Computed values

formula, case, theory, remark, a_iso(²⁷Al) [MHz], ²⁷Al anisotropic hyperfine constant b (A∥ = a + 2b) [MHz]
alpha-alumina, "Ni incorporated on the Al sublattice, charge -1, spin 1, about C3 symmetry, nucleus: Al with 6 O at 1.82 to 1.98 Å, 3.52 Å from the atom with the most spin, mean of 3 alike", r2SCAN on HSE06 geometries, the isotropic part lacks core polarization, 1.40, 0.49
w-aluminum nitride, "S incorporated on the N sublattice neighboring a vacant Al site, charge +1, spin 3/2, about Cs symmetry, nucleus: Al with 4 N at 1.87 to 1.88 Å, 1.88 Å from the atom with the most spin, mean of 2 alike", r2SCAN on HSE06 geometries, the ground state is unsure; the isotropic part lacks core polarization, -9.37, 0.37